DFT results

1. H-covered 4H-SiC(0001) surface with steps one bilayer high, reaction SiH2Cl2(g) + H* → SiH2Cl* + HCl(g) (exchange with a surface group; the two bonds swap partners) at a surface C atom at a step's edge, A = 2.62 nm² per surface cell: r2SCAN+rVV10 transition-state interatomic distance of the Si–C bond made in the reaction 2.81 Å, transition-state interatomic distance of the Cl–H bond made in the reaction 1.29 Å, TS bond length of the Si–Cl bond that is cleaved 4.27 Å, TS bond length of the C–H bond that is cleaved 4.00 Å, lower bound on the imaginary mode frequency at the first-order saddle point 37 cm-1